Q: What does PBEsol on r²SCAN geometries give for vacancy-mediated migration of indium in TaN (space group #189) (substitutional on the Ta site, paired with V_Ta) (remark: not checked against measurements; may not be converged with the cell's size)?
A: The vacancy–solute binding energy, positive for attraction is -0.30 eV.